1. KBaYSi2O7 (space group P21/c), vacant K site (Va_K), in the growth that favours it most: r²SCAN with HSE06 band edges (remark: further charges may be stable) defect formation energy E^f for a mid-gap Fermi level -0.20 eV
2. zircon scandium orthovanadate, Cl dopant on an O site (Cl_O), in the growth that favours it most: r²SCAN with HSE06 band edges (remark: further charges may be stable) defect formation energy E^f for a mid-gap Fermi level 1.46 eV
3. AgGaSiS4 (space group I-4), Sn dopant on a Ga site (Sn_Ga), in the growth that favours it most: r²SCAN with HSE06 band edges defect formation energy E^f for a mid-gap Fermi level 0.76 eV
4. magnesium beryllium sulfide MgBe2S3 (space group Cc), F dopant on a S site (F_S), site 4a at 0.35 0.4 0.09, in the growth that favours it most: r²SCAN with HSE06 band edges defect formation energy E^f for a mid-gap Fermi level 0.82 eV